First-principles data

Formula	Symmetry	Method	First-neighbor distance r(Zr–S) [Å]	First-neighbor distance r(K–S) [Å]
K2ZrS3	Cmcm, No. 63	r2SCAN+rVV10	2.33	3.15